Pd6CuAl2 in Fmmm, (001) surface, 6.1 Å film / LDA (remark: doubtful: it includes the strain energy of another functional's geometry) / surface energy 1.97 J/m²
monoclinic AgBO2 in C2/c, (001) slab, 7.6 Å film / GGA-PBEsol / surface energy 0.69 J/m²
W3Al8 in C2/m, (100) surface, 4.5 Å film / HSE (remark: doubtful: it includes the strain energy of another functional's geometry) / surface energy 2.32 J/m²
tetragonal CdPb4S3Se2 in I4mm, (100) slab, 8.4 Å film / r²SCAN / surface energy 0.25 J/m²
rhombohedral AlPd6La2 in R-3m, (0001) slab, 11.6 Å film / PET-OMat-S (machine-learned potential) / surface energy 0.83 J/m²
monoclinic LuSeO3F in P2_1/m, (010) slab, 13.8 Å film / SevenNet-l3i5 (machine-learned potential) (remark: doubtful: the cells may differ in a second way, such as a distortion that only some of them made, so their differences needn't come from the stated change) / surface energy 0.41 J/m²
monoclinic Ni2PdGe2 in Pm, (010) slab, 5.5 Å film / PET-OMat-S (machine-learned potential) / surface energy 1.29 J/m²
RbTlS in C2/m, (110) surface, 4.2 Å film / LDA (remark: doubtful: it includes the strain energy of another functional's geometry) / surface energy 0.31 J/m²
cubic BiIrSc in F-43m, (110) slab, 4.5 Å film / r²SCAN / surface energy 1.09 J/m²
NiAs-type AlP in P6_3/mmc, (11-20) slab, 5.4 Å film / r²SCAN+D4 (remark: doubtful: it includes the strain energy of another functional's geometry) / surface energy 1.30 J/m²
Mg2Cd3Se2Te3 in Imm2, (010) surface, 4.5 Å film / PET-MAD-S 1.6+D3(BJ) (machine-learned potential) / surface energy 0.40 J/m²
monoclinic Mo8Nb2Hf in C2/m, (100) slab, 7.8 Å film / GGA-PBEsol / surface energy 3.30 J/m²